compound; space group; theory; frequency-pressure slope of the highest phonon mode [cm-1/GPa]; mode gamma of the highest-energy phonon; minimum mode Grüneisen parameter for frequencies at or above 50 cm-1; K [GPa]
rhombohedral Ba3Lu4O9; R3; DFT (r2SCAN); 7.7; 1.36; 0.5; 120